Relaxed structures from a DFT study of F on O's site next to Y on Hf's site in HfO2 (P21/c)

They can include metastable forms and reference structures, such as a clean host or a free molecule. Learned potentials proposed many of the starting structures, and made any amorphous part.

A periodic cell (FHf47O95Y), relaxed in r2SCAN:
144
Lattice="-4.2421 10.3633 -5.2226 4.2421 10.3633 5.2226 11.0983 -5.1817 -5.2226" pbc="T T T"
Hf 7.711 7.608 -8.999
O 6.21 6.488 -7.997
O 6.584 3.833 -7.798
O 6.694 9.099 -7.73
O 8.469 1.747 -7.008
O 3.374 6.908 -7.021
F 8.542 6.99 -7.006
Hf 5.056 2.78 -6.752
Hf -0.011 8.002 -6.743
Hf 5.101 7.98 -6.739
Hf 7.303 0.214 -6.317
Y 7.26 5.302 -6.289
Hf 2.193 5.396 -6.315
Hf 2.198 10.573 -6.306
Hf 7.316 10.577 -6.31
O 9.039 -0.854 -6.042
O 3.913 4.325 -6.042
O 9.17 4.339 -6.024
O -1.186 9.521 -6.028
O 3.927 9.498 -6.038
O 9.044 9.471 -6.032
O 10.857 -3.831 -5.36
O 5.727 1.302 -5.34
O 10.851 1.334 -5.333
O 0.619 6.523 -5.34
O 5.655 6.563 -5.267
O 10.861 6.552 -5.331
O 0.625 11.695 -5.326
O 5.736 11.695 -5.341
O 10.855 11.708 -5.326
O 6.146 3.773 -5.072
O 1.117 9.031 -5.111
O 6.252 9.038 -5.116
O 8.037 0.858 -4.404
O 2.902 6.022 -4.395
O -2.202 11.231 -4.358
O 2.932 11.209 -4.401
O 8.052 11.229 -4.417
O 8.094 6.091 -4.342
Hf 9.755 -0.204 -4.134
Hf 4.639 4.969 -4.12
Hf 9.775 4.965 -4.127
Hf 4.666 10.135 -4.137
Hf 9.764 10.14 -4.126
Hf -0.464 10.152 -4.125
Hf 9.765 15.319 -4.136
Hf 6.857 2.361 -3.686
Hf 11.994 2.375 -3.695
Hf 6.866 7.544 -3.686
Hf 1.762 7.56 -3.705
Hf 11.991 7.553 -3.689
Hf 1.775 12.725 -3.707
Hf 6.854 12.733 -3.71
Hf 11.974 12.741 -3.694
O 8.601 -1.721 -3.424
O 3.474 3.449 -3.41
O 8.588 3.45 -3.43
O -1.635 8.634 -3.426
O 3.493 8.621 -3.431
O 8.588 8.655 -3.402
O -1.621 13.813 -3.398
O 3.49 13.8 -3.437
O 8.54 13.833 -3.43
O 5.292 1.252 -2.715
O 10.414 1.251 -2.72
O 0.198 6.436 -2.73
O 5.293 6.426 -2.69
O 10.429 6.438 -2.709
O 0.174 11.636 -2.712
O 5.284 11.613 -2.726
O 10.403 11.587 -2.718
O 5.301 16.805 -2.722
O 5.802 -1.253 -2.5
O 0.684 3.931 -2.503
O 5.789 3.923 -2.479
O 10.907 3.92 -2.494
O 0.686 9.116 -2.507
O 5.79 9.107 -2.497
O 10.918 9.095 -2.502
O 0.714 14.312 -2.491
O 5.784 14.289 -2.501
O 2.488 1.737 -1.778
O 7.606 1.728 -1.784
O 12.736 1.721 -1.795
O 2.494 6.924 -1.791
O 7.594 6.926 -1.762
O 12.734 6.907 -1.8
O 2.481 12.106 -1.788
O 7.588 12.078 -1.807
O 2.498 17.306 -1.784
Hf -0.897 2.814 -1.544
Hf 4.22 2.807 -1.514
Hf 9.33 2.81 -1.525
Hf -0.876 7.986 -1.521
Hf 4.225 7.987 -1.52
Hf 9.33 7.987 -1.519
Hf -0.761 13.244 -1.508
Hf 4.221 13.166 -1.524
Hf 1.323 0.214 -1.087
Hf 1.329 5.411 -1.098
Hf 6.432 5.397 -1.076
Hf 11.547 5.398 -1.085
Hf 1.325 10.57 -1.078
Hf 6.428 10.57 -1.085
Hf 1.354 15.799 -1.073
O 3.045 4.322 -0.806
O 8.16 4.324 -0.815
O 13.277 4.32 -0.813
O 3.063 9.517 -0.824
O 8.158 9.501 -0.806
O 3.064 14.7 -0.827
O 4.857 6.518 -0.097
O 9.975 6.511 -0.106
O 4.864 11.696 -0.114
O 5.35 3.843 0.126
O 10.463 3.846 0.106
O 0.244 3.856 0.094
O 0.315 9.026 0.13
O 5.361 9.024 0.114
O 10.474 9.018 0.108
O 0.275 14.233 0.11
O 5.361 14.203 0.109
O 0.253 19.403 0.098
O 2.059 6.039 0.813
O 7.164 6.031 0.838
O 12.293 6.052 0.809
O 2.064 11.22 0.821
O 7.172 11.224 0.819
O 2.072 16.405 0.824
Hf 3.781 4.972 1.089
Hf 8.898 4.967 1.09
Hf 3.788 10.148 1.088
Hf 8.9 10.145 1.084
Hf 3.799 15.331 1.083
Hf 6.003 7.56 1.526
Hf 11.12 7.556 1.524
Hf 6.002 12.736 1.526
O 2.628 8.626 1.799
O 7.731 8.632 1.799
O 2.621 13.814 1.784
O 4.435 6.44 2.509
O 4.432 11.619 2.493
O 4.932 9.115 2.722
Hf 3.357 7.991 3.7

A periodic cell (FHf47O95Y, charge -1, net moment 1 μB), relaxed in r2SCAN:
144
Lattice="-4.2421 10.3633 -5.2226 4.2421 10.3633 5.2226 11.0983 -5.1817 -5.2226" pbc="T T T"
Hf 7.72 7.61 -8.992
O 6.211 6.489 -7.999
O 6.589 3.84 -7.799
O 6.694 9.103 -7.73
O 8.471 1.746 -7.007
O 3.376 6.907 -7.02
F 8.538 7.019 -7.004
Hf 5.063 2.784 -6.754
Hf -0.029 7.992 -6.742
Hf 5.105 7.982 -6.739
Hf 7.303 0.214 -6.316
Y 7.276 5.314 -6.297
Hf 2.191 5.397 -6.312
Hf 2.2 10.571 -6.307
Hf 7.318 10.574 -6.293
O 9.039 -0.854 -6.039
O 3.916 4.328 -6.044
O 9.178 4.342 -6.03
O -1.187 9.523 -6.029
O 3.928 9.495 -6.047
O 8.981 9.454 -5.975
O 10.86 -3.83 -5.358
O 5.731 1.305 -5.337
O 10.855 1.33 -5.334
O 0.618 6.522 -5.34
O 5.66 6.561 -5.272
O 10.871 6.56 -5.325
O 0.622 11.694 -5.335
O 5.728 11.701 -5.336
O 10.825 11.715 -5.314
O 6.156 3.777 -5.082
O 1.116 9.028 -5.108
O 6.236 9.034 -5.106
O 8.04 0.856 -4.403
O 2.907 6.026 -4.397
O -2.198 11.231 -4.357
O 2.941 11.193 -4.416
O 8.038 11.235 -4.396
O 8.094 6.089 -4.337
Hf 9.761 -0.204 -4.131
Hf 4.646 4.971 -4.128
Hf 9.787 4.976 -4.133
Hf 4.664 10.135 -4.135
Hf 9.753 10.138 -4.124
Hf -0.458 10.152 -4.119
Hf 9.769 15.319 -4.136
Hf 6.864 2.365 -3.69
Hf 11.998 2.372 -3.693
Hf 6.868 7.545 -3.683
Hf 1.759 7.558 -3.703
Hf 11.982 7.552 -3.697
Hf 1.768 12.719 -3.716
Hf 6.848 12.738 -3.703
Hf 11.976 12.734 -3.701
O 3.53 13.767 -3.461
O 8.601 -1.721 -3.425
O 3.475 3.454 -3.413
O 8.596 3.451 -3.439
O -1.631 8.633 -3.425
O 3.493 8.618 -3.429
O 8.58 8.657 -3.38
O -1.608 13.814 -3.408
O 8.543 13.835 -3.429
O 5.296 1.254 -2.718
O 10.412 1.256 -2.724
O 0.198 6.433 -2.732
O 5.295 6.424 -2.694
O 10.422 6.442 -2.701
O 0.181 11.621 -2.714
O 5.296 11.603 -2.721
O 10.403 11.59 -2.711
O 5.301 16.802 -2.72
O 0.863 14.276 -2.569
O 5.799 -1.257 -2.497
O 0.683 3.931 -2.502
O 5.795 3.924 -2.497
O 10.911 3.926 -2.494
O 0.689 9.107 -2.503
O 5.79 9.104 -2.489
O 10.911 9.096 -2.492
O 5.795 14.292 -2.497
O 2.489 1.74 -1.779
O 7.608 1.731 -1.789
O 12.735 1.723 -1.792
O 2.497 6.919 -1.792
O 7.592 6.93 -1.756
O 12.735 6.905 -1.799
O 2.501 12.082 -1.803
O 7.59 12.086 -1.796
O 2.488 17.301 -1.788
Hf -0.897 2.815 -1.545
Hf 4.222 2.813 -1.517
Hf 9.335 2.81 -1.528
Hf -0.871 7.984 -1.522
Hf 4.225 7.99 -1.516
Hf 9.328 7.989 -1.51
Hf 4.213 13.171 -1.53
Hf -0.738 13.318 -1.543
Hf 1.325 0.217 -1.088
Hf 1.337 5.407 -1.095
Hf 6.432 5.393 -1.081
Hf 11.549 5.401 -1.084
Hf 1.317 10.584 -1.08
Hf 6.428 10.574 -1.082
Hf 1.294 15.768 -1.092
O 3.044 4.318 -0.801
O 8.17 4.331 -0.827
O 13.278 4.323 -0.81
O 3.06 9.51 -0.819
O 8.16 9.507 -0.798
O 3.052 14.681 -0.823
O 4.866 6.52 -0.101
O 9.98 6.514 -0.101
O 4.869 11.701 -0.113
O 5.361 3.842 0.09
O 10.469 3.848 0.105
O 0.247 3.856 0.097
O 0.317 9.022 0.131
O 5.363 9.029 0.117
O 10.475 9.021 0.116
O 0.287 14.243 0.139
O 5.363 14.208 0.11
O 0.257 19.404 0.097
O 2.067 6.043 0.815
O 7.171 6.024 0.832
O 12.295 6.054 0.812
O 2.076 11.231 0.816
O 7.173 11.226 0.826
O 2.062 16.409 0.817
Hf 3.803 4.975 1.11
Hf 8.898 4.96 1.09
Hf 3.789 10.15 1.087
Hf 8.901 10.147 1.09
Hf 3.78 15.331 1.07
Hf 6.009 7.554 1.525
Hf 11.118 7.556 1.529
Hf 5.999 12.742 1.525
O 2.623 8.636 1.804
O 7.735 8.632 1.799
O 2.617 13.816 1.791
O 4.437 6.478 2.495
O 4.431 11.626 2.493
O 4.932 9.126 2.722
Hf 3.359 7.991 3.7

A periodic cell (FHf47O95Y, charge +1, net moment 1 μB), relaxed in HSEsol:
144
Lattice="-4.2175 10.3054 -5.1754 4.2175 10.3054 5.1754 11.0328 -5.1527 -5.1754" pbc="T T T"
Hf 7.668 7.567 -8.916
O 6.177 6.453 -7.91
O 6.549 3.826 -7.731
O 6.653 9.051 -7.662
O 8.413 1.746 -6.937
O 3.352 6.882 -6.943
F 8.485 6.957 -6.931
Hf 5.03 2.765 -6.695
Hf 5.068 7.936 -6.683
Hf -0.008 7.955 -6.688
Hf 7.253 0.209 -6.259
Y 7.227 5.265 -6.26
Hf 2.178 5.364 -6.254
Hf 2.179 10.516 -6.259
Hf 7.269 10.508 -6.247
O 8.984 -0.837 -5.993
O 3.909 4.321 -6.001
O 9.006 9.438 -5.996
O -1.172 9.475 -5.981
O 3.908 9.464 -5.998
O 9.111 4.321 -5.931
O 10.793 -3.813 -5.299
O 5.698 1.305 -5.287
O 10.792 1.326 -5.275
O 0.619 6.491 -5.283
O 10.802 6.504 -5.273
O 0.621 11.632 -5.277
O 5.71 11.637 -5.28
O 10.781 11.62 -5.262
O 5.676 6.511 -5.192
O 1.112 8.982 -5.074
O 6.187 8.989 -5.074
O 6.128 3.771 -5.034
O 7.989 0.86 -4.363
O 2.9 11.142 -4.361
O 2.881 5.98 -4.347
O 8.15 6.204 -4.28
O 7.976 11.085 -4.321
O -2.197 11.156 -4.312
Hf 9.698 -0.197 -4.1
Hf 4.601 4.928 -4.084
Hf 9.827 4.902 -4.077
Hf -0.457 10.099 -4.093
Hf 4.616 10.1 -4.106
Hf 9.734 10.097 -4.114
Hf 9.715 15.236 -4.104
Hf 11.94 2.339 -3.651
Hf 6.817 2.359 -3.653
Hf 1.749 7.523 -3.669
Hf 1.76 12.663 -3.673
Hf 6.815 12.662 -3.668
Hf 11.911 12.669 -3.656
Hf 6.71 7.548 -3.624
Hf 11.93 7.516 -3.65
O 8.57 8.428 -3.491
O 8.559 -1.721 -3.395
O 3.462 3.404 -3.395
O 8.523 3.503 -3.393
O -1.625 8.59 -3.383
O 3.486 8.56 -3.405
O -1.602 13.716 -3.373
O 3.48 13.708 -3.409
O 8.515 13.72 -3.425
O 5.268 1.242 -2.694
O 10.351 1.247 -2.686
O 0.195 6.403 -2.696
O 10.382 6.379 -2.664
O 5.254 11.542 -2.687
O 10.349 11.525 -2.691
O 0.178 11.572 -2.683
O 5.278 16.708 -2.686
O 5.234 6.381 -2.649
O 5.766 -1.244 -2.491
O 0.679 3.908 -2.49
O 5.749 3.902 -2.465
O 10.863 3.883 -2.477
O 10.802 9.043 -2.5
O 0.678 9.068 -2.488
O 5.752 9.057 -2.482
O 0.71 14.23 -2.478
O 5.755 14.205 -2.488
O 2.465 1.733 -1.76
O 7.562 1.736 -1.771
O 2.46 6.903 -1.756
O 12.644 6.894 -1.765
O 7.527 12.042 -1.77
O 2.462 12.052 -1.763
O 2.478 17.224 -1.762
O 12.651 1.722 -1.747
O 7.513 6.905 -1.738
Hf -0.889 2.797 -1.527
Hf 4.191 2.785 -1.504
Hf 9.277 2.8 -1.506
Hf -0.873 7.938 -1.507
Hf 4.181 7.939 -1.489
Hf 9.276 7.896 -1.496
Hf 4.201 13.092 -1.509
Hf -0.755 13.161 -1.5
Hf 1.315 0.208 -1.073
Hf 1.318 5.372 -1.087
Hf 6.386 5.358 -1.051
Hf 11.494 5.36 -1.06
Hf 1.327 10.517 -1.076
Hf 6.39 10.517 -1.071
Hf 1.355 15.705 -1.068
O 8.136 9.466 -0.874
O 3.035 4.307 -0.809
O 8.117 4.311 -0.803
O 13.219 4.314 -0.819
O 3.053 9.481 -0.82
O 3.059 14.631 -0.827
O 4.825 6.482 -0.079
O 9.918 6.473 -0.094
O 4.834 11.632 -0.098
O 0.235 3.832 0.086
O 5.316 3.819 0.117
O 10.403 3.824 0.098
O 0.326 8.963 0.128
O 5.327 8.975 0.103
O 10.41 8.961 0.094
O 0.281 14.143 0.098
O 5.331 14.124 0.1
O 0.252 19.278 0.089
O 2.038 5.974 0.822
O 7.111 5.98 0.844
O 12.213 5.999 0.819
O 2.036 11.138 0.831
O 7.125 11.137 0.811
O 2.055 16.307 0.819
Hf 3.764 4.941 1.081
Hf 8.845 4.937 1.086
Hf 3.768 10.092 1.084
Hf 8.854 10.09 1.06
Hf 3.783 15.251 1.072
Hf 5.968 7.522 1.513
Hf 11.055 7.517 1.518
Hf 5.961 12.66 1.513
O 2.628 8.552 1.776
O 7.702 8.567 1.755
O 2.609 13.731 1.764
O 4.412 6.4 2.501
O 4.402 11.553 2.483
O 4.904 9.064 2.69
Hf 3.346 7.939 3.666

A periodic cell (FHf47O95Y), relaxed in HSEsol:
144
Lattice="-4.2175 10.3054 -5.1754 4.2175 10.3054 5.1754 11.0328 -5.1527 -5.1754" pbc="T T T"
Hf 7.665 7.565 -8.916
O 6.176 6.453 -7.916
O 6.545 3.817 -7.732
O 6.652 9.05 -7.668
O 8.412 1.751 -6.934
O 3.346 6.881 -6.95
F 8.481 6.962 -6.935
Hf 5.029 2.765 -6.692
Hf 5.072 7.933 -6.68
Hf -0.01 7.954 -6.685
Hf 7.259 0.211 -6.256
Hf 2.179 5.364 -6.255
Hf 7.271 10.516 -6.251
Y 7.219 5.271 -6.23
Hf 2.183 10.512 -6.248
O 8.993 -0.837 -5.996
O 3.896 4.312 -5.995
O 9.125 4.334 -5.983
O 8.996 9.427 -5.984
O -1.173 9.479 -5.982
O 3.911 9.456 -5.992
O 10.794 -3.81 -5.303
O 5.696 1.296 -5.283
O 10.789 1.327 -5.277
O 0.617 6.488 -5.284
O 10.799 6.516 -5.276
O 0.623 11.631 -5.271
O 5.704 11.63 -5.285
O 10.792 11.642 -5.271
O 5.628 6.524 -5.215
O 1.108 8.979 -5.072
O 6.212 8.985 -5.078
O 6.109 3.752 -5.035
O 7.983 0.84 -4.356
O 2.908 11.134 -4.353
O 7.997 11.156 -4.37
O 2.878 5.977 -4.348
O 8.039 6.045 -4.296
O -2.196 11.157 -4.312
Hf 9.7 -0.202 -4.098
Hf 4.614 4.942 -4.086
Hf 9.72 4.94 -4.092
Hf -0.46 10.096 -4.09
Hf 4.639 10.08 -4.102
Hf 9.708 10.086 -4.091
Hf 9.709 15.236 -4.1
Hf 6.815 2.35 -3.652
Hf 11.922 2.363 -3.659
Hf 1.75 7.519 -3.669
Hf 6.824 7.503 -3.651
Hf 11.92 7.513 -3.654
Hf 1.763 12.656 -3.672
Hf 6.813 12.664 -3.673
Hf 11.903 12.671 -3.658
O 8.558 -1.724 -3.402
O 3.461 3.417 -3.387
O 8.546 3.419 -3.409
O -1.616 8.573 -3.403
O 3.479 8.562 -3.408
O 8.544 8.595 -3.379
O -1.606 13.723 -3.374
O 3.477 13.711 -3.413
O 8.498 13.745 -3.406
O 5.262 1.243 -2.682
O 10.355 1.243 -2.687
O 0.198 6.4 -2.697
O 5.264 6.39 -2.659
O 10.369 6.402 -2.677
O 5.255 11.547 -2.693
O 10.344 11.524 -2.686
O 0.175 11.57 -2.681
O 5.271 16.71 -2.69
O 5.765 -1.246 -2.485
O 0.678 3.91 -2.488
O 5.753 3.902 -2.466
O 10.842 3.899 -2.479
O 10.851 9.047 -2.488
O 0.681 9.066 -2.492
O 5.754 9.058 -2.483
O 0.707 14.232 -2.477
O 5.748 14.21 -2.486
O 2.465 1.739 -1.753
O 7.553 1.73 -1.76
O 12.655 1.722 -1.771
O 2.472 6.896 -1.766
O 12.651 6.88 -1.775
O 7.536 12.023 -1.782
O 2.458 12.051 -1.764
O 2.475 17.221 -1.76
O 7.541 6.9 -1.738
Hf -0.89 2.796 -1.532
Hf 4.196 2.789 -1.503
Hf 9.276 2.792 -1.514
Hf -0.87 7.942 -1.508
Hf 4.201 7.941 -1.508
Hf 9.276 7.941 -1.507
Hf 4.197 13.091 -1.512
Hf -0.759 13.165 -1.498
Hf 1.314 0.211 -1.075
Hf 1.32 5.379 -1.086
Hf 6.393 5.365 -1.065
Hf 11.479 5.366 -1.073
Hf 1.315 10.509 -1.067
Hf 6.389 10.51 -1.073
Hf 1.344 15.707 -1.062
O 3.033 4.308 -0.806
O 8.12 4.312 -0.815
O 13.206 4.307 -0.813
O 3.052 9.476 -0.824
O 8.117 9.46 -0.807
O 3.053 14.63 -0.827
O 4.83 6.482 -0.089
O 9.919 6.476 -0.097
O 4.836 11.632 -0.104
O 0.24 3.833 0.085
O 5.317 3.82 0.116
O 10.4 3.823 0.098
O 0.309 8.973 0.121
O 5.326 8.972 0.105
O 10.411 8.967 0.099
O 5.327 14.122 0.1
O 0.272 14.153 0.102
O 0.25 19.292 0.091
O 2.039 5.992 0.814
O 7.114 5.985 0.838
O 12.213 6.006 0.81
O 2.043 11.145 0.822
O 7.122 11.148 0.82
O 2.052 16.302 0.825
Hf 3.761 4.946 1.077
Hf 8.847 4.941 1.078
Hf 3.767 10.093 1.076
Hf 8.848 10.09 1.073
Hf 3.778 15.248 1.072
Hf 5.966 7.52 1.514
Hf 11.053 7.516 1.512
Hf 5.965 12.666 1.514
O 2.62 8.566 1.774
O 7.693 8.571 1.774
O 2.613 13.725 1.76
O 4.411 6.403 2.493
O 4.407 11.553 2.479
O 4.9 9.064 2.69
Hf 3.338 7.945 3.665

A periodic cell (FHf47O95Y, charge -1, net moment 1 μB), relaxed in HSEsol:
144
Lattice="-4.2175 10.3054 -5.1754 4.2175 10.3054 5.1754 11.0328 -5.1527 -5.1754" pbc="T T T"
Hf 7.675 7.566 -8.909
O 6.176 6.454 -7.918
O 6.551 3.823 -7.734
O 6.651 9.054 -7.668
O 8.414 1.749 -6.935
O 3.348 6.88 -6.949
F 8.48 6.987 -6.939
Hf 5.036 2.769 -6.695
Hf -0.029 7.944 -6.683
Hf 5.076 7.934 -6.681
Hf 7.259 0.212 -6.256
Hf 2.177 5.365 -6.252
Y 7.236 5.284 -6.238
Hf 2.186 10.51 -6.25
Hf 7.273 10.514 -6.233
O 8.992 -0.837 -5.992
O 3.899 4.314 -5.995
O 9.131 4.335 -5.987
O -1.173 9.481 -5.983
O 3.912 9.452 -6.001
O 8.921 9.399 -5.917
O 10.797 -3.809 -5.302
O 5.699 1.3 -5.281
O 10.793 1.323 -5.277
O 0.617 6.486 -5.283
O 10.81 6.526 -5.271
O 0.62 11.628 -5.281
O 5.696 11.636 -5.28
O 10.76 11.648 -5.261
O 5.633 6.522 -5.22
O 1.106 8.976 -5.07
O 6.195 8.981 -5.068
O 6.119 3.756 -5.045
O 7.985 0.84 -4.355
O 2.917 11.116 -4.37
O 2.884 5.982 -4.35
O 8.04 6.044 -4.292
O -2.193 11.154 -4.312
O 7.984 11.163 -4.348
Hf 9.705 -0.202 -4.095
Hf 4.621 4.944 -4.093
Hf 9.732 4.951 -4.099
Hf -0.454 10.097 -4.084
Hf 4.638 10.08 -4.1
Hf 9.696 10.082 -4.088
Hf 9.713 15.237 -4.1
Hf 6.822 2.355 -3.656
Hf 11.926 2.359 -3.658
Hf 1.748 7.517 -3.667
Hf 11.911 7.513 -3.661
Hf 1.759 12.649 -3.684
Hf 6.807 12.669 -3.666
Hf 11.906 12.664 -3.666
Hf 6.827 7.505 -3.648
O 8.557 -1.724 -3.402
O 3.461 3.424 -3.389
O 8.554 3.421 -3.417
O -1.614 8.572 -3.402
O 3.479 8.558 -3.405
O 8.534 8.599 -3.352
O -1.593 13.721 -3.39
O 3.52 13.676 -3.44
O 8.5 13.749 -3.403
O 5.268 1.246 -2.686
O 10.352 1.248 -2.691
O 0.198 6.397 -2.699
O 5.266 6.389 -2.663
O 10.363 6.406 -2.67
O 5.267 11.537 -2.689
O 10.345 11.528 -2.679
O 0.186 11.555 -2.686
O 5.271 16.707 -2.688
O 0.868 14.193 -2.558
O 5.762 -1.25 -2.482
O 0.677 3.911 -2.487
O 5.759 3.904 -2.483
O 10.845 3.905 -2.479
O 10.844 9.047 -2.476
O 0.684 9.057 -2.488
O 5.753 9.054 -2.474
O 5.758 14.214 -2.481
O 2.466 1.742 -1.755
O 7.556 1.734 -1.764
O 12.654 1.722 -1.767
O 2.475 6.891 -1.769
O 12.652 6.879 -1.774
O 2.482 12.023 -1.782
O 7.539 12.031 -1.771
O 2.465 17.214 -1.764
O 7.54 6.903 -1.733
Hf -0.89 2.798 -1.532
Hf 4.198 2.797 -1.505
Hf 9.281 2.793 -1.517
Hf -0.865 7.939 -1.509
Hf 4.201 7.943 -1.503
Hf 9.274 7.943 -1.498
Hf 4.189 13.096 -1.517
Hf -0.734 13.247 -1.537
Hf 1.316 0.214 -1.076
Hf 1.329 5.374 -1.081
Hf 6.393 5.361 -1.069
Hf 11.481 5.369 -1.071
Hf 1.307 10.525 -1.069
Hf 6.389 10.514 -1.07
Hf 1.279 15.675 -1.084
O 3.033 4.304 -0.799
O 8.129 4.319 -0.827
O 13.207 4.31 -0.809
O 3.047 9.467 -0.817
O 8.118 9.465 -0.797
O 3.04 14.61 -0.824
O 4.84 6.484 -0.092
O 9.924 6.478 -0.092
O 4.841 11.637 -0.103
O 0.242 3.833 0.089
O 5.328 3.819 0.081
O 10.406 3.826 0.097
O 0.311 8.97 0.122
O 5.328 8.978 0.108
O 10.411 8.971 0.107
O 5.328 14.128 0.101
O 0.283 14.163 0.133
O 0.253 19.293 0.089
O 2.048 5.997 0.817
O 7.123 5.979 0.831
O 12.216 6.009 0.813
O 2.056 11.159 0.816
O 7.123 11.152 0.826
O 2.042 16.306 0.815
Hf 3.783 4.948 1.106
Hf 8.847 4.934 1.078
Hf 3.767 10.095 1.075
Hf 8.85 10.093 1.08
Hf 3.757 15.248 1.058
Hf 5.973 7.514 1.513
Hf 11.051 7.515 1.518
Hf 5.962 12.673 1.514
O 2.612 8.578 1.781
O 7.697 8.573 1.776
O 2.609 13.728 1.768
O 4.414 6.447 2.478
O 4.407 11.56 2.479
O 4.901 9.077 2.689
Hf 3.341 7.945 3.665
